DFT results

[HSE06] MoRh2Al(110) surface (space group P4/mmm, No. 123), film 6.0 angstroms in thickness: electronic DOS in a window of about ±0.2 eV centered on the Fermi energy = 0.624 states/eV per atom